Calculated properties

formula  case  theory  distance from the Cl atom to its nearest neighbour, Bi (charge +1) [Å]  displacement of the Cl atom from the lattice site (charge +1) [Å]
rhombohedral dibismuth triselenide  Cl at the Se position (Cl_Se), Wyckoff 6c, CN = 3 (Bi), d_avg = 2.85 Å  hybrid DFT (HSE06)  2.92  0.15